Simulation summary

At the PBEsol + Kubo-Greenwood level, amorphous Ru65O35 (melt-quenched, atoms at rest) (remark: the same calculation in r2SCAN missed its lab check on glasses; not fully relaxed; a learned potential made the glass) shows a ρ(T → 0) of 161 uOhm cm.